Calculated properties

[hybrid DFT (HSE06)] cadmium(II) selenide, isolated sheet: valence band maximum below the vacuum level = 5.52 eV
[DFT-PBE] Mo2Se3Te, isolated sheet (remark: doubtful): valence band maximum below the vacuum level = 4.96 eV
[hybrid DFT (HSE06)] ScSbSe2Te, sheet, +0.5% biaxial strain in its plane (remark: doubtful): valence band maximum below the vacuum level = 4.97 eV
[DFT-PBEsol] indium(II) sulfide, isolated sheet, ΔL/L0 = +1.5% along the in-plane direction orthogonal to a shortest lattice vector, other dimensions clamped: valence band maximum below the vacuum level = 6.35 eV